Calculated properties

crystal  space group  functional  E_form [eV/atom]
Ni2Sn3  P63/mmc  DFT-PBEsol  -0.26
SrCaNI  R-3m  DFT-PBEsol  -1.28
Cs2Sr4BiSbO10  C2/m  DFT (r2SCAN)  -2.29
In4Sn4Bi3Sb  P3m1  DFT (r2SCAN)  0.04